Calculated properties

According to CCSD(T)//ωB97X-D3(BJ), the gas-phase dissociative ionization e⁻ + SnCl3(OSiH3) → SnCl3 + SiH3O⁺ (rearranged) + 2 e⁻ (remark: not checked against measurements) has a minimum energy thermochemically required for the reaction at 0 K of 10.13 eV. At the PBE0-D3(BJ)//ωB97X-D3(BJ) level, the gas-phase dissociative ionization e⁻ + Sb(OH)(OiPr)2 → Sb(OiPr)2⁺ + OH + 2 e⁻ (remark: not checked against measurements) shows a minimum energy thermochemically required for the reaction at 0 K of 10.39 eV. According to r²SCAN-D4//ωB97X-D3(BJ), the gas-phase dissociative electron attachment e⁻ + PCl2(hmds) → PCl(hmds)⁻ + Cl (hmds: bis(trimethylsilyl)amido) (remark: not checked against measurements) has a minimum energy thermochemically required for the reaction at 0 K of 2.10 eV. According to CCSD(T)//ωB97X-D3(BJ), the gas-phase dissociative ionization e⁻ + Ru(allyl)I(CO) → Ru(allyl)(CO) + I⁺ + 2 e⁻ (remark: not checked against measurements; some of this molecule's thresholds have a large triples correction; includes a large, rough spin-orbit shift) has a minimum energy thermochemically required for the reaction at 0 K of 13.28 eV.